{"compound": "Ti", "space_group": "P63/mmc", "system": "interstitial Rh", "method": "RPBE on r²SCAN geometries", "remark": "not checked against measurements", "heat of solution of Rh from bulk rhodium [eV]": 0.66}
{"compound": "Ti5Si3(0001) slab with one W atom substituted at the Si site 5.1 Å below its Si/Ti-terminated surface", "method": "rev-vdW-DF2", "remark": "this method missed its lab check on pure metals; run without spin, though it may be magnetic", "substitution energy of W for Si relative to bulk W and bulk Si [eV]": 3.15}
{"compound": "bare, unpassivated (001) surface of the monoclinic polymorph of HfO2", "system": "F atom (bonded to 2 Hf of the surface; F-surface Hf 2.11 to 2.12 Å) of reacted hexafluorobutadiene (split into C4F4 (on Hf and O) and 2 × F (on Hf)), coverage 0.95 per nm²", "method": "PBEsol ΔSCF on r²SCAN+rVV10 geometries", "remark": "not checked against measurements; the surface is metastable, as it has a lower form; other products may be lower", "ΔBE F 1s vs. gaseous C4F6 reference (F bonded to C, r(F–C) 1.35 Å) [eV]": -2.98}
{"compound": "reaction 2 Zn(C2H5)2(g) + WO2Cl2(g) → W(s) + 2 Zn(C2H5)Cl(g) + C2H4(g) + 2 CO(g) + 3 H2(g)", "method": "optB88-vdW//rev-vdW-DF2", "remark": "this method missed its lab check, putting depositions too far uphill", "reaction energy from total electronic energies [eV]": 3.70, "Gibbs free energy change at 200 °C for gaseous reactants and products each at 1 bar [eV]": -0.15, "Gibbs free energy change at 300 °C for gaseous reactants and products each at 1 bar [eV]": -0.80, "Gibbs free energy change at 400 °C for gaseous reactants and products each at 1 bar [eV]": -1.46}
{"compound": "zinc-blende GaAs", "space_group": "F-43m", "system": "Ga on As's site next to interstitial Li, charge 0, Cs but nearly C3v symmetry, local vibrational mode: the highest of 4, mainly a stretch of Ga-Li", "method": "HSE06 at r²SCAN's lattice", "harmonic wavenumber for a supercell of 64 lattice sites with single-k-point sampling [cm^-1]": 404}
{"compound": "2H-AlN", "system": "C_N-O_N pair, charge +1, spin 1/2, about C1 symmetry, nucleus: C with 4 Al at 1.91 to 2.04 Å, part of the defect and with the most spin", "method": "PBEsol on HSE06 geometries", "carbon-13 contact hyperfine coupling [MHz]": 25.4, "axial component b of the carbon-13 hyperfine tensor (A∥ = a + 2b) [MHz]": 46.8, "spin density integrated over the atom's Voronoi cell [electrons]": 0.524}
{"compound": "NO on O/Ru(0001) at an O precoverage of 9.8 atoms/nm²", "system": "1.02 nm² cell", "method": "optB88-vdW//rev-vdW-DF2", "remark": "the same calculation in rev-vdW-DF2 missed its lab check on clean surfaces", "adsorption energy, with more negative values meaning stronger binding [eV]": -2.34, "adsorption energy relative to that on the clean surface (positive = destabilized) [eV]": 0.46}
{"compound": "hydroxylated wurtzite ZnO(0001), with 5.6 bridging OH per nm²", "system": "ordered monolayer of the aminosilane C10H17NSi (O-H* + R-SiMe2(NMe2) → O-SiMe2R* + HNMe2, R = phenyl), 2.22 molecules per nm², 2 per cell", "method": "optB88-vdW on rev-vdW-DF2 geometries", "remark": "this kind of calculation missed its lab check; the polar slab has an unscreened field; such changes were mostly too negative", "surface-dipole contribution to the work function change on coating (vacuum-level step, no band bending) [eV]": 0.68}
{"compound": "the aqueous cleavage of the Si-O bond of Si(OH)3-OSi(CH3)3 (a cluster model of a silylated oxide or low-k film) by H3PO4", "system": "3 further explicit waters, etchant at 1 mol/L, associative path", "method": "ωB97M-V/SMD//B3LYP-D4", "remark": "this method missed its lab check", "electronic energy of adduct INT3 minus the sum of the electronic energies of the isolated reactants [kJ/mol]": 4.3, "TS4 electronic energy for the H-transfer step referenced to the reactants at infinite separation [kJ/mol]": 6.7, "E_rel of intermediate 4 (adduct, electronic energy, zero at isolated reactants) [kJ/mol]": -8.8, "electronic energy of the 5th TS (Si-O bond breaks) minus the sum of the electronic energies of the isolated reactants [kJ/mol]": -6.9, "ΔE_el(separated reactants → product complex) [kJ/mol]": -43.5}
{"compound": "cubic Y2O3", "space_group": "Ia-3", "system": "Hf on Y's site next to interstitial O, charge -1, C1 symmetry, local vibrational mode: the highest of 3, mainly a stretch of Hf-O", "method": "r2SCAN", "fraction of the mode's kinetic energy localized on the defect's O atom": 0.36, "fraction of the mode's kinetic energy on one O atom 2.53 Å from the defect O atom": 0.26, "fraction of the mode's kinetic energy on one O atom 2.58 Å from the defect O atom": 0.17, "fraction of the mode's kinetic energy on one O atom 2.49 Å from the defect O atom": 0.06, "angle of the mode eigenvector to a ⟨111⟩ axis at the defect's oxygen atom [deg]": 9}
{"compound": "alpha-cristobalite SiO2 (101) surface carrying 4.9 × 10¹⁴ single silanols/cm²", "system": "band of the O-H stretch of hydrogen-bonded OH bonded to Si (the lower in wavenumber of 2 such; one mode per cell) at the reacting site after the step O-SiMe3* + ZrCp(NMe2)3 → O-Zr(C5H5)(NMe2)2* + SiMe3(NMe2) (earlier: SiMe3(NMe2) binds at O-H and loses NMe2 as HNMe2), 1.6 nm² cell", "method": "r²SCAN+rVV10", "remark": "not checked against measurements; the product may have lower forms", "integrated IR absorption intensity per cell, polarised along the surface normal [km/mol]": 880}
{"compound": "Al-terminated NiAl(100) surface with one Al atom at 5.7 Å depth replaced by Ti", "method": "rev-vdW-DF2", "vertical position of Ti above the clean surface's outermost atoms [Å]": -5.71, "Δr(Ti) relative to the lattice site [Å]": 0.02, "Ti–Ni NN distance [Å]": 2.49, "Ti–Al NN distance [Å]": 2.89, "net charge on titanium (Bader partitioning) [e]": 1.24, "maximum atomic displacement d_max in the host [Å]": 0.05}
{"compound": "PbTiO3 (perovskite)", "system": "(111) film at 0% biaxial strain, space group Cm, pseudocubic axes a ≤ b ≤ c, single domain at 0 K and fixed strain", "method": "r²SCAN+rVV10 with PBEsol's Born charges and ε∞", "remark": "this method missed its lab check; the cell is polar, so this may be a frozen ferroelectric's response", "large-signal out-of-plane permittivity over ±1 MV/cm": 187, "induced out-of-plane polarisation at a field of 1 MV/cm, in the stiffer sense [μC/cm²]": 11.92, "energy stored per unit volume at a through-thickness field of 1 MV/cm of the stiffer polarity [J/cm³]": 5.36}
{"compound": "tetragonal Nb4N3", "space_group": "#139", "system": "vacancy-assisted cadmium migration, on Nb's site, paired with a vacancy of Nb", "method": "RPBE on r²SCAN geometries", "remark": "not checked against measurements; activation energies built on it missed their lab check", "barrier to migration parallel to the (001) plane [eV]": 3.46, "upper bound on the migration barrier for three-dimensional diffusion [eV]": 4.03, "energy of the highest solute–vacancy exchange transition state above the lowest-energy solute–vacancy pair [eV]": 2.04}
{"compound": "hexagonal V2AlC", "space_group": "#194", "system": "point defect Mg_i", "method": "RPBE on r²SCAN geometries", "remark": "not checked against measurements; it pushes an atom of Al off its site", "heat of solution of Mg from bulk magnesium [eV]": 4.39}
{"compound": "TaN", "space_group": "Fm-3m", "system": "free-standing 0.42 nm diameter [110] nanowire, 4 atoms per repeat, as Ta2N2, 300 K, current along the wire", "method": "PBEsol on rescaled r²SCAN geometries", "remark": "not checked against measurements; another spin state competes", "ballistic conductance G_b [G₀]": 2.00, "ballistic conductance per unit area [×10¹⁵ S/m²]": 1.14, "(G_bal/A)/(G_bal/A)_bulk": 0.686, "σ/σ_bulk (same constant τ)": 0.375, "majority-spin fraction of the ballistic conductance [%]": 68}
{"compound": "SiMe3(OH) adsorbed on bare monoclinic ZrO2(-111)", "system": "coverage 0.75 per nm², reacted: split into SiC3H9O (on Zr) and H (on O), 1 O-H bond opened", "method": "r²SCAN+rVV10", "remark": "not checked against measurements; other products may be lower", "reactive chemisorption energy, gas-phase reference (negative = exothermic) [eV]": -2.09}
{"compound": "an extra Ir atom in amorphous Y2O3", "system": "Fermi level at mid-gap", "method": "r²SCAN+rVV10 on r²SCAN geometries", "remark": "not checked against measurements; a learned potential made the glass", "energetically favoured charge state [e]": 1}
{"compound": "amorphous oxide with a metal composition of In:Ga:Zn = 3:1:2", "system": "O atom (bonded to 1 In and 2 Ga; 3.41 Å from the defect) at interstitial H (charge -1; as H on metal; nearest metals Zn at 1.6 Å, Zn at 1.8 Å, Zn at 3.0 Å, Zn at 3.6 Å and Ga at 3.7 Å)", "method": "HSE06 on r²SCAN geometries", "remark": "such values missed their lab check; a learned potential made the glass; usually not the lowest form at this charge; includes a lasting rearrangement of the glass", "¹⁷O C_Q [MHz]": 5.33}
{"compound": "reaction Mo((CH3)3CN)(N(CH3)2)2* → Mo((CH3)3CN)(N(CH3)2)* + N(CH3)2* on Mo/N-terminated β-Mo2N(001)", "method": "rev-vdW-DF2", "remark": "this method puts whole depositions too far uphill; the program warned about an electronic state", "energy of reaction with all species adsorbed separately [eV]": -0.07}
{"compound": "Ce-doped antipolar orthorhombic Pbca HfO2 with 6.25% of the cation sites occupied by Ce", "system": "clamped to the polar phase's (001) plane at +1% biaxial strain, in its own lowest orientation, one quasi-random Hf30Ce2O64 cell", "method": "HSE06 on r²SCAN+rVV10 geometries", "remark": "not checked against measurements", "calculated band gap E_g (counting any defect levels) [eV]": 4.11}
{"compound": "dissociation of adsorbed N2O into N2* and O* on Ir(111) bearing 1.9 hexafluoroacetylacetonate per nm²", "system": "1.61 nm² cell, hfac: hexafluoroacetylacetonate", "method": "r²SCAN+rVV10//rev-vdW-DF2", "remark": "the same calculation in rev-vdW-DF2 missed its lab check on clean surfaces' barriers; the clean surface's cell may differ in width", "ΔΔE_TS (covered − clean, each vs. gas phase) [eV]": 0.13}
{"compound": "amorphous In-Ga-O with In:Ga = 1:5", "system": "O atom (bonded to 3 Ga; 3.60 Å from the defect) at an O vacancy holding two H (charge +2; as one H on metal and a hydroxyl; the missing O was bonded to 1 In and 2 Ga; nearest metals Ga at 1.8 Å, Ga at 1.9 Å, In at 2.3 Å, Ga at 3.1 Å and Ga at 3.3 Å)", "method": "LAK on r²SCAN geometries", "remark": "such values missed their lab check; a learned potential made the glass", "¹⁷O C_Q [MHz]": 4.79}
{"compound": "one Ir atom on free-standing single-layer h-BN with a tetravacancy (one N and its three neighbours) having 6 H-terminated rim atoms, one H each", "method": "RPBE on r²SCAN+rVV10 geometries", "remark": "the same calculation in r2SCAN+rVV10 missed its lab check", "penetration transition-state energy vs. free atom [eV]": -0.35, "energy of the penetration transition state referenced to the adatom on the pristine sheet [eV]": -0.11}